DFT results

Task: estimate the rev-vdW-DF2//r²SCAN+rVV10 result for bis(ethylcyclopentadienyl)ruthenium adsorbed on a full inhibitor layer of chlorotrimethylsilane (bound by SiMe3Cl → SiC3H8Cl* + ½ H2; 2.5 per nm²), less one molecule per cell, on bare Ru(0001) slab (A = 1.57 nm² per cell) (remark: not checked against measurements; a better pose may have been missed; includes a rearrangement of the surface; the inhibitors move aside, over an unknown barrier).
Answer: molecular adsorption energy (negative if bound) -0.29 eV

Q: What does optB88-vdW//r²SCAN+rVV10 give for Si2Cl6 adsorbed on a full inhibitor layer of butanethiol (bound by BuSH → C4H9S* + ½ H2; 6.1 per nm²), less one molecule per cell, on bare W(110) slab (A = 1.48 nm² per cell) (remark: not checked against measurements; the reference layer relaxed to a lower form)?
A: The molecular adsorption energy (negative if bound) is -0.74 eV.

Task: estimate the optB88-vdW//r²SCAN+rVV10 result for dicarbonyl(methylcyclopentadienyl)(nitrosyl)molybdenum adsorbed on a full inhibitor layer of bis(dimethylamino)dimethylsilane (bound by SiMe2(NMe2)2 + H* → SiC4H12N* + C2H7N; 2.1 per nm²), less one molecule per cell, on amorphous SiO2 surface bearing 4.1 OH groups per nm² (A = 1.45 nm² per cell) (remark: not checked against measurements; one patch of a glass that a learned potential made; the reference layer relaxed to a lower form; the slab has a lower form).
Answer: molecular adsorption energy (negative if bound) -1.01 eV

Task: estimate the rev-vdW-DF2//r²SCAN+rVV10 result for trimethylgallium adsorbed on a full inhibitor layer of aniline (bound by aniline + OH* → C6H6N* + H2O; 4.2 per nm²) on amorphous HfO2 surface bearing 6.7 OH groups per nm² (A = 1.19 nm² per cell) (remark: not checked against measurements; one patch of a glass that a learned potential made).
Answer: molecular adsorption energy (negative if bound) -0.45 eV

Q: What does optB88-vdW//r²SCAN+rVV10 give for bis(ethylcyclopentadienyl)ruthenium adsorbed on a full inhibitor layer of diethyl disulfide (bound by Et2S2 → 2 C2H5S*; 2.8 per nm²), less one molecule per cell, on clean (100)-oriented TiN surface (A = 1.78 nm² per cell) (remark: not checked against measurements)?
A: The molecular adsorption energy (negative if bound) is -0.98 eV.

Task: estimate the r²SCAN+rVV10 result for tetrakis(dimethylamido)hafnium adsorbed on a full inhibitor layer of (dimethylamino)trimethylsilane (bound by SiMe3(NMe2) → SiC3H9* + C2H6N*; 1.1 per nm²), less one molecule per cell, on (2×1) oxygen-covered Mo(110) surface (½ ML in threefold sites) (A = 1.82 nm² per cell) (remark: not checked against measurements).
Answer: molecular adsorption energy (negative if bound) -3.28 eV

Q: What does RPBE//r²SCAN+rVV10 give for MoCl5 adsorbed on θ-TaN(0001), with a full layer of NH in the places of the next N (0.89 nm² cell) (remark: not checked against measurements; crowded by its periodic images; includes a change of the surface's moments; its electronic state is in doubt; the adsorbed molecule is an ion)?
A: The molecular adsorption energy (negative if bound) is -0.49 eV.

Q: What does rev-vdW-DF2//r²SCAN+rVV10 give for H2 adsorbed on amorphous Si3N4 with 4.3 NH2 and 4.3 NH per nm², carrying the product of N-H* + Ru(dmpd)2 → N-Ru(dmpd)* + Hdmpd (A = 1.16 nm² per cell) (remark: not checked against measurements; one patch of a glass that a learned potential made; the precursor's own reaction is doubtful; the slab has a lower form)?
A: The molecular adsorption energy (negative if bound) is -0.10 eV.

Q: What does rev-vdW-DF2//r²SCAN+rVV10 give for tetrakis(dimethylamido)hafnium adsorbed on a full inhibitor layer of butanethiol (bound by BuSH + OH* → C4H9S* + H2O; 3.8 per nm²) on amorphous-like RuO2 layer on Ru(0001) with 3.8 surface OH per nm² (modelling Ru's native oxide) (A = 1.57 nm² per cell) (remark: not checked against measurements; includes a rearrangement of the surface; its electronic state is in doubt; one patch of a glass that a learned potential made)?
A: The molecular adsorption energy (negative if bound) is -0.73 eV.